First-principles data

Co_5/CH₃–Si(111) (one CH₃ on each top-layer Si atom), lowest-energy geometry found, no chemical reaction with the support / r2SCAN+rVV10 (remark: this method missed its lab check; may include a change of the surface itself; an atom lies within the surface; rests on an intact structure that is metastable against reacting with the surface; the reference is hcp Co, though this method puts fcc lower) / energy per atom relative to the bulk metal: 2.07 eV